Calculated properties

Within transition-state theory on HSE06-D3(BJ)//r²SCAN+rVV10 with a ωB97M-V cluster correction, the reaction O-H* + POCl3 → O-POCl2* + HCl (first ligand exchange) on α-cristobalite SiO2(101) with 4.9 single silanols per nm² (1.63 nm² cell) (remark: r2SCAN+rVV10 missed its lab check on barriers) is found to have a base-10 log of the elementary-step rate constant, in s⁻¹, from the adsorbed initial state at 300 °C of -2.6 and a base-10 log of the elementary-step rate constant, in s⁻¹, from the adsorbed initial state at 400 °C of -0.5.